First-principles data

ScCs3F6 in #14 (no spin) was studied in r2SCAN+rVV10, where its bulk modulus B_0 equals 34 GPa.
Ir2Ba3O7 in #139 was studied in r2SCAN meta-GGA, where its ΔE_f equals -1.97 eV/atom.
Mg2Si5N8 in Pmn21 was studied in diffusion Monte Carlo on cohesion (with LDA's fixed nodes, against r2SCAN), where its ΔE_coh (DMC − DFT) equals 0.03 eV/atom.
Sn2CoTb in #11 was studied in r2SCAN meta-GGA, where its atomic volume equals 22.1 Å^3/atom.
Within r2SCAN meta-GGA, MoLiN2 in #160 (remark: the magnetic order is undecided) is found to have a magnetic moment of 0.08 μ_B/atom.
a SiSeS(100) slab in #14 was studied in r2SCAN+rVV10, where its specific surface energy equals 0.11 J/m2.
Within the RPA on formation and cohesion (on r2SCAN's orbitals), antiperovskite TlCa3N is found to have an E_coh (RPA) of 2.98 eV/atom and a formation energy in the random phase approximation of -0.643 eV/atom.
Within r2SCAN meta-GGA, HfTiN2 in R-3m is found to have a bulk modulus B_0 of 274 GPa.
Y2SeS in R3m was studied in r2SCAN meta-GGA, where its bulk modulus B_0 equals 89 GPa.
TeF6 in #62 was studied in r2SCAN+rVV10, where its bulk modulus B_0 equals 14 GPa.
LuGaO3 in P63cm was studied in r2SCAN0, where its calculated E_g equals 5.82 eV.
Within r2SCAN+rVV10, InTe5 in #8 is found to have an atomic volume of 31.3 Å^3/atom.
Within r2SCAN meta-GGA, AlCaLiN2 in #14 is found to have a bulk modulus B_0 of 118 GPa.
a Fe2NaK3O8(11-20) slab in #164 was studied in r2SCAN meta-GGA, where its IP equals 5.81 eV.
a cubic Sn2K2O3(211) slab was studied in r2SCAN+rVV10, where its specific surface energy equals 0.71 J/m2.
ZrV2O6 in Cm was studied in G0W0@HSE06, where its smallest same-spin direct gap from G0W0 on top of HSE06 equals 2.98 eV, its CBM exchange splitting (G0W0, HSE06 starting point) equals 0.00 eV, its bandgap from single-shot GW on top of HSE06 equals 2.94 eV and its exchange splitting of the valence band maximum from G0W0 on top of HSE06 equals 0.00 eV.